Simulation summary

AuCu2Zn [Pmmm, #47] by DFT-PBEsol => mean Fermi velocity 9.818 10⁵ m/s, shear modulus (Hill average) 38.55 GPa, Young's modulus (Hill average) 106.7 GPa, Drude plasma energy (mean over directions) 8.069 eV, resistivity times mean free path, ρλ (mean over directions) 8.474 10⁻¹⁶ Ω m², Poisson's ratio (Hill average) 0.384
Pb3Sn2SeTe4 [R-3m, #166], -0.8% biaxial strain in the (11-20) plane by PET-OMat-S (machine-learned potential) => energy relative to the unstrained cell 0.901 meV/atom, mean in-plane stress, positive in tension -0.564 GPa
Cu2ZnBr4 [P-42m, #111] by PET-OMAD-S (machine-learned potential) => volume 24.3 Å³/atom
Nb2Ag [I4/mcm, #140] by DFT-PBEsol => bulk modulus 174 GPa
Gd2La2O3N [Pm, #6] by SevenNet-l3i5 (machine-learned potential) (remark: doubtful: the cell and its end members may not have kept one structure) => energy of mixing from GdLaO2 and GdLaN2 in the R-3m structure -36.61 meV/atom
Ru2CuAl3 [P3m1, #156] by DFT-PBEsol => resistivity times mean free path, ρλ (in the basal plane) 11.63 10⁻¹⁶ Ω m², Poisson's ratio (Hill average) 0.278, longitudinal speed of sound in a polycrystal 6.337 km/s, transverse speed of sound in a polycrystal 3.515 km/s, elastic Debye temperature 485.4 K
Hf2Pb [I4/mcm, #140] by PET-OMat-S (machine-learned potential) => volume 23.4 Å³/atom
Lu4N3 [I4/mmm, #139] by DFT-HSE06 => calculated band gap 0.00 eV
InBi (indium bismuthide) [P4/nmm, #129], +2.25% shear strain between [100] and [001] by DFT-r2SCAN (remark: doubtful: it relaxed to a cell whose proportions differ from the given one's by over 8%; without LO-TO splitting) => highest zone-center phonon frequency 137 cm-1
RuPdCuGa [Pmmm] by DFT (LDA) (remark: doubtful: it includes the strain energy of another functional's geometry) => formation energy -0.20 eV/atom
Al2CTe [I-42d] by DFT-PBEsol (remark: doubtful) => static dielectric constant 14.4
IrPdNi2Ge2 [P4mm] by DFT-PBEsol => lowest optical phonon at the zone centre (negative if imaginary) 92.86 cm⁻¹, resistivity from phonons at 300 K (in the basal plane) 36.62 μΩ cm, resistivity from phonons at 300 K (along c) 37.91 μΩ cm, electron-phonon coupling constant λ 0.376, electrons' mean free path at 300 K 4.888 nm
Sb2S2Te [R3m, #160] by rev-vdW-DF2 => volume 26.7 Å³/atom
Cu2NiSiS3Te [Cm, #8] by DFT-PBEsol => density of states within about 0.2 eV of the Fermi level 0.715 states/eV per atom, spin polarisation near the Fermi level -6.43 %, largest spin moment on one atom 0.361 μB
LiYPtSn [F-43m, #216] by DFT-r2SCAN => mean lattice thermal conductivity at 300 K 3.021 W/(m K), mean lattice thermal conductivity at 300 K with a single isotope of each element 3.050 W/(m K)
Ti10AlGa [C2/m] by DFT-HSE06 => volume 16.7 Å³/atom
Mg2CdSnTe4 [P2/m] by DFT-r2SCAN => calculated band gap 0.00 eV
Sn3S5Se [P31m], -0.75% biaxial strain in the (0001) plane by rVV10 => energy relative to the unstrained cell 1.081 meV/atom, mean in-plane stress, positive in tension -0.970 GPa
D022 vanadium trialuminide, +0.5% biaxial strain in the (110) plane by DFT-PBEsol => volume 14.5 Å³/atom
Pt7Sn [Fm-3m, #225] by DFT-PBEsol => formation energy -0.19 eV/atom
LaNiGe3 [Fmm2] by DFT-HSE06 => volume 18.7 Å³/atom
VNi6Sn [P4/mmm, #123] by BEEF-vdW => density of states within about 0.2 eV of the Fermi level 0.779 states/eV per atom
GaSiIO6 [P312, #149] by DFT (LDA) => calculated band gap 1.55 eV
LaAuAs [P3m1, #156] by vdW-DF-C09 => volume 23.6 Å³/atom
SrScGa [P4/nmm] by optPBE-vdW => volume 28.7 Å³/atom
Co3NCl2I [Pm] by DFT-r2SCAN => calculated band gap 0.00 eV
Ni3PtAl8 [Pm-3m, #221] by DFT-HSE06 => transverse speed of sound in a polycrystal 3.173 km/s, elastic Debye temperature 423.9 K
V2Mo [Fmmm, #69] by PET-OMat-S (machine-learned potential) => shear modulus (Hill average) 48.03 GPa, Young's modulus (Hill average) 133.3 GPa, Poisson's ratio (Hill average) 0.388, longitudinal speed of sound in a polycrystal 5.840 km/s, transverse speed of sound in a polycrystal 2.498 km/s, elastic Debye temperature 346.9 K
Ti4Mo3Rh [Pmmm, #47] by HISS => density of states within about 0.2 eV of the Fermi level 0.971 states/eV per atom
Zr4Rh4Bi3Sb [P-43m, #215] by DFT-r2SCAN => density 9.759 g/cm³, mean distance to the nearest neighbour 2.749 Å, lattice constant a 6.379 Å, mean distance from Sb to its 4 nearest neighbours 2.723 Å, mean distance from Bi to its 4 nearest neighbours 2.775 Å
Ag3Ga [Pm-3m, #221], +0.8% biaxial strain in the (111) plane by DFT-r2SCAN (remark: without LO-TO splitting) => highest zone-center phonon frequency 158 cm-1
MgHfF6 [Fm-3m, #225] by DFT-PBEsol => lowest optical phonon at the zone centre (negative if imaginary) 30.01 cm⁻¹, mean electronic relative permittivity 1.984, long-wavelength refractive index (mean over directions) 1.409, birefringence (extraordinary less ordinary index) 0.000